MnTa3Ti4 (space group Im-3m)
functional: r2SCAN meta-GGA
largest atom-resolved magnetic moment: 3.63 μB
saturation magnetization: 0.00 T
absolute value of the spin polarization at EF: 0.00 %
min(E_non-FM) − EFM: -17 meV per magnetic atom

Li16Cu8V7O28(PO4) (space group P1)
functional: r2SCAN+U
heat of formation: -2.11 eV atom⁻¹

Zr2As2Te (space group R-3m)
functional: r2SCAN+rVV10
magnetization M: 0.00 μ_B/atom

Mn3AgAsTe2 (space group Imm2), (010) surface
functional: r2SCAN+rVV10
surface energy σ: 0.65 J m⁻²

Mo2InO6 (space group C2/m)
functional: r2SCAN meta-GGA
remark: the magnetic order is undecided
magnetization M: 0.00 μ_B/atom

InGe3N5 (space group Pca21)
functional: r2SCAN meta-GGA
ρ_calc: 5.68 g/cm³
energy above the lowest-energy combination of other phases: 57 meV/atom
cohesive energy of the solid: 4.31 eV atom⁻¹

CaGe2Bi2 (space group R-3m)
functional: r2SCAN meta-GGA
average volume per atom: 28.6 Å³ per atom

ordered Cs1.5Rb0.5O3 (space group R-3c)
functional: r2SCAN+rVV10
average volume per atom: 21.7 Å³ per atom

GaSe (space group Pmn21)
functional: vdW-DF-cx
heat of formation: -0.49 eV atom⁻¹
experiment: GaSe (phase not stated): formation enthalpy = -146.4 kJ/mol (298 K)

MgWMo2Se6 (space group P-1)
functional: r2SCAN+rVV10
heat of formation: -0.72 eV atom⁻¹

MnCrTiC (space group P4/nmm), (110) facet
functional: r2SCAN meta-GGA
workfunction: 4.49 eV

Mo2W3AlO12 (space group Cmmm)
functional: r2SCAN+U
K0: 236 GPa